## amorphous InGaZnO4 cooled from the melt at 270 K/ps, O atom (bonded to 2 In and 2 Zn; to 3 In and 1 Zn without the defect; 3.96 Å from the defect) at an O vacancy holding two H (charge 0; as two H on metals; the missing O was bonded to 2 In and 1 Ga; nearest metals Ga at 1.8 Å, In at 2.3 Å, Zn at 2.8 Å, In at 2.9 Å and Zn at 3.5 Å)
LAK on r²SCAN geometries results
remark: such values missed their lab check; a learned potential made the glass; includes a lasting rearrangement of the glass
¹⁷O quadrupolar coupling constant C_Q: -2.86 MHz